Calculated properties

We ran PET-MAD-S 1.6 (machine-learned potential) on Cd<sub>6</sub>ZnS<sub>3</sub>Te<sub>4</sub> in R3m, no. 160 and found that its heat of formation is -0.65 eV atom⁻¹.
When In<sub>8</sub>Al in I4/mmm, no. 139 is calculated with r²SCAN, the average volume per atom is 25.3 Å³/atom.
When NbMoB<sub>2</sub> in Amm2, no. 38 is calculated with GGA-PBEsol, the lowest zone-centre optic mode frequency (negative when imaginary) is 212.9 1/cm.
When strontium pyrotantalate in Cmc2<sub>1</sub>, no. 36 ((001) biaxial strain, ε = +1%) is calculated with SevenNet-l3i5 (machine-learned potential) (remark: doubtful), the elastic strain energy is 2.403 meV/atom and the average in-plane stress (σ<sub>xx</sub> + σ<sub>yy</sub>)/2 (tensile > 0) is 2.650 GPa.